Simulation summary

ScRu2RhC (P4/mmm, tetragonal)
functional: DFT (r2SCAN)
size of the Ru NMR quadrupolar coupling CQ: 66.2 MHz
highest ν_NQR(Ru): 19.1 MHz
rhodium electric field gradient (Vzz): -0.25 ×10²¹ V/m²
rhodium electric field gradient (EFG) asymmetry parameter: 0.00
carbon electric field gradient (Vzz): 0.65 ×10²¹ V/m²
carbon electric field gradient (EFG) asymmetry parameter: 0.00

Fe8GaGe2 (Immm)
functional: DFT (r2SCAN)
size of the Ge NMR quadrupolar coupling CQ: 3.46 MHz
highest ν_NQR(Ge): 0.568 MHz

Ni5Cu2Al (Pbam, orthorhombic)
functional: DFT (r2SCAN)
size of the Al NMR quadrupolar coupling CQ: 2.81 MHz
highest ν_NQR(Al): 0.814 MHz

LaCoGeSi (P21/m, monoclinic)
functional: DFT (r2SCAN)
size of the Co NMR quadrupolar coupling CQ: 40.4 MHz
highest ν_NQR(Co): 7.93 MHz
germanium electric field gradient (Vzz): -10.4 ×10²¹ V/m²
germanium electric field gradient (EFG) asymmetry parameter: 0.54
size of the Ge NMR quadrupolar coupling CQ: 49.1 MHz
highest ν_NQR(Ge): 7.99 MHz

Nb2B (I4/mcm)
functional: DFT (r2SCAN)
size of the B NMR quadrupolar coupling CQ: 1.36 MHz
highest ν_NQR(B): 0.678 MHz

BaAu2Al2 (C2/c, monoclinic)
functional: DFT (r2SCAN)
size of the Al NMR quadrupolar coupling CQ: 7.17 MHz
highest ν_NQR(Al): 2.07 MHz

LaMgMnSi2 (I-4m2, tetragonal)
functional: DFT (r2SCAN)
size of the Mg NMR quadrupolar coupling CQ: 0.882 MHz
highest ν_NQR(Mg): 0.264 MHz
manganese electric field gradient (Vzz): -1.91 ×10²¹ V/m²
manganese electric field gradient (EFG) asymmetry parameter: 0.00
size of the Mn NMR quadrupolar coupling CQ: 15.2 MHz
highest ν_NQR(Mn): 4.56 MHz

Sr3ZnON2 (P4/mmm, tetragonal)
functional: DFT (r2SCAN)
size of the O NMR quadrupolar coupling CQ: 1.36 MHz
highest ν_NQR(O): 0.409 MHz
nitrogen electric field gradient (Vzz): 3.51 ×10²¹ V/m²
nitrogen electric field gradient (EFG) asymmetry parameter: 0.00
size of the N NMR quadrupolar coupling CQ: 1.74 MHz
highest ν_NQR(N): 1.30 MHz

Au4GaSb (P-1, triclinic)
functional: DFT (r2SCAN)
size of the Sb NMR quadrupolar coupling CQ: 79.6 MHz
highest ν_NQR(Sb): 23.0 MHz

Zr6CoGe2 (P-62m, hexagonal)
functional: DFT (r2SCAN)
size of the Ge NMR quadrupolar coupling CQ: 24.6 MHz
highest ν_NQR(Ge): 4.11 MHz

MgIn6Ga8 (R-3, rhombohedral)
functional: DFT (r2SCAN)
size of the In NMR quadrupolar coupling CQ: 64.6 MHz
highest ν_NQR(In): 10.0 MHz

TlBi2O4Br (P4/mmm, tetragonal)
functional: DFT (r2SCAN)
size of the O NMR quadrupolar coupling CQ: 2.01 MHz
highest ν_NQR(O): 0.542 MHz

LaCoSn3 (I4mm, tetragonal)
functional: DFT (r2SCAN)
size of the Co NMR quadrupolar coupling CQ: 30.2 MHz
highest ν_NQR(Co): 6.46 MHz

La2ZnGa10 (I4/mmm, tetragonal)
functional: DFT (r2SCAN)
size of the Zn NMR quadrupolar coupling CQ: 1.18 MHz
highest ν_NQR(Zn): 0.353 MHz

La2ScNiRh2Sn3 (Amm2)
functional: DFT (r2SCAN)
size of the Sc NMR quadrupolar coupling CQ: 7.85 MHz
highest ν_NQR(Sc): 1.66 MHz
nickel electric field gradient (Vzz): 2.01 ×10²¹ V/m²
nickel electric field gradient (EFG) asymmetry parameter: 0.33
size of the Ni NMR quadrupolar coupling CQ: 7.86 MHz
highest ν_NQR(Ni): 4.00 MHz

Na2Ni(CO3)(SO4) (P21/m)
functional: r2SCAN+U
size of the Ni NMR quadrupolar coupling CQ: 17.4 MHz
highest ν_NQR(Ni): 8.70 MHz
carbon electric field gradient (Vzz): 3.03 ×10²¹ V/m²
carbon electric field gradient (EFG) asymmetry parameter: 0.31
sulfur electric field gradient (Vzz): -1.02 ×10²¹ V/m²
sulfur electric field gradient (EFG) asymmetry parameter: 0.06

KOCN (potassium cyanate) (R3m, rhombohedral)
functional: DFT (r2SCAN)
size of the N NMR quadrupolar coupling CQ: 0.614 MHz
highest ν_NQR(N): 0.461 MHz

LaYCuZn (P4mm, tetragonal)
functional: DFT (r2SCAN)
size of the Zn NMR quadrupolar coupling CQ: 2.89 MHz
highest ν_NQR(Zn): 0.868 MHz

CoTiF6 (R-3)
functional: r2SCAN+U
size of the Ti NMR quadrupolar coupling CQ: 1.51 MHz
highest ν_NQR(Ti): 0.324 MHz
fluorine electric field gradient (Vzz): 8.73 ×10²¹ V/m²
fluorine electric field gradient (EFG) asymmetry parameter: 0.12

MnAu6Zn2 (C2/m, monoclinic)
functional: DFT (r2SCAN)
size of the Zn NMR quadrupolar coupling CQ: 7.56 MHz
highest ν_NQR(Zn): 2.25 MHz

Ga2Ti2O7 (P21/c)
functional: DFT (r2SCAN)
size of the Ti NMR quadrupolar coupling CQ: 27.8 MHz
highest ν_NQR(Ti): 5.91 MHz

CsCe2CuTe4 (Cmcm, orthorhombic)
functional: r2SCAN+rVV10
size of the Cu NMR quadrupolar coupling CQ: 10.6 MHz
highest ν_NQR(Cu): 5.74 MHz

LaCuZn2 (Cmcm, orthorhombic)
functional: DFT (r2SCAN)
size of the Cu NMR quadrupolar coupling CQ: 42.4 MHz
highest ν_NQR(Cu): 21.2 MHz
zinc electric field gradient (Vzz): 2.35 ×10²¹ V/m²
zinc electric field gradient (EFG) asymmetry parameter: 0.93
size of the Zn NMR quadrupolar coupling CQ: 6.94 MHz
highest ν_NQR(Zn): 1.86 MHz

Ba2Zn4InSi3 (P-4m2)
functional: DFT (r2SCAN)
size of the In NMR quadrupolar coupling CQ: 344 MHz
highest ν_NQR(In): 57.3 MHz

LiBaBiSe3 (P21/m, monoclinic)
functional: r2SCAN+rVV10
size of the Ba NMR quadrupolar coupling CQ: 24.5 MHz
highest ν_NQR(Ba): 13.9 MHz
bismuth electric field gradient (Vzz): -11.2 ×10²¹ V/m²
bismuth electric field gradient (EFG) asymmetry parameter: 0.25
size of the Bi NMR quadrupolar coupling CQ: 115 MHz
highest ν_NQR(Bi): 19.0 MHz

Sr12As6N (R-3)
functional: r2SCAN+rVV10
size of the N NMR quadrupolar coupling CQ: 0.049 MHz
highest ν_NQR(N): 0.037 MHz

MnIn2Cr2S6 (C2/m, monoclinic)
functional: DFT (r2SCAN)
size of the In NMR quadrupolar coupling CQ: 57.9 MHz
highest ν_NQR(In): 9.54 MHz
chromium electric field gradient (Vzz): 0.45 ×10²¹ V/m²
chromium electric field gradient (EFG) asymmetry parameter: 0.36
size of the Cr NMR quadrupolar coupling CQ: 1.64 MHz
highest ν_NQR(Cr): 0.838 MHz

BiInS2 (R-3m)
functional: r2SCAN+rVV10
size of the In NMR quadrupolar coupling CQ: 3.94 MHz
highest ν_NQR(In): 0.657 MHz
sulfur electric field gradient (Vzz): 3.37 ×10²¹ V/m²
sulfur electric field gradient (EFG) asymmetry parameter: 0.00
size of the S NMR quadrupolar coupling CQ: 5.66 MHz
highest ν_NQR(S): 2.83 MHz

TlCdHfF7 (Cmcm)
functional: DFT (r2SCAN)
size of the Hf NMR quadrupolar coupling CQ: 408 MHz
highest ν_NQR(Hf): 87.2 MHz

MoOCl3 (molybdenum oxytrichloride) (P21/c, monoclinic)
functional: r2SCAN+U+rVV10
size of the O NMR quadrupolar coupling CQ: 2.25 MHz
highest ν_NQR(O): 0.648 MHz

Ta2NbMn3 (P4/mmm, tetragonal)
functional: DFT (r2SCAN)
size of the Nb NMR quadrupolar coupling CQ: 1.91 MHz
highest ν_NQR(Nb): 0.318 MHz

CsKNpCl6 (P-31c, trigonal)
functional: r2SCAN+U
size of the K NMR quadrupolar coupling CQ: 2.14 MHz
highest ν_NQR(K): 1.07 MHz
chlorine electric field gradient (Vzz): 5.39 ×10²¹ V/m²
chlorine electric field gradient (EFG) asymmetry parameter: 0.36
size of the Cl NMR quadrupolar coupling CQ: 10.6 MHz
highest ν_NQR(Cl): 5.43 MHz